Simulation summary

Within HSE06 ΔSCF on r²SCAN+rVV10 geometries, a surface Hf atom (bonded to 6 O and H, and to C of the adsorbate; 1.5 Å below the adsorbate-free surface's top heavy atom) beside intact adsorbed HfCp(NMe2)3 on bare monoclinic HfO2(-111) (coverage 0.76 per nm²) (remark: its lab check passed, but had no case like this; less sure for a transition metal in a compound) is found to have a hafnium 4f7/2 core-electron binding energy shift (ΔCEBE) from the same level in the substrate of 0.05 eV.